Calculated properties

[HSE06 on r2SCAN geometries] a-InGaZnO₄ (cooling rate 270 K/ps), Zn atom (bonded to 4 O; 2.42 Å from the defect) (the lower in coupling of 2 such) at an O vacancy holding two H (charge +2; as one H on metal and a hydroxyl; the missing O was bonded to 2 Ga and 1 Zn; nearest metals Ga at 1.8 Å, Zn at 1.9 Å, Ga at 2.4 Å, In at 2.8 Å and Zn at 3.6 Å) (remark: such values missed their lab check; a learned potential made the glass; includes a lasting rearrangement of the glass): quadrupole coupling C_Q of ⁶⁷Zn = -14.8 MHz